{"formula": "MgZn7Se8", "sg": "F-43m", "case": "interstitial Al, an ordered alloy", "xc": "DD-RSH-CAM", "remark": "the guest may have taken a host atom's site; this charge state isn't settled", "dNN(Al–Se) at q = +3 [Å]": 2.37, "dNN(Al–Zn) at q = +1 [Å]": 2.43}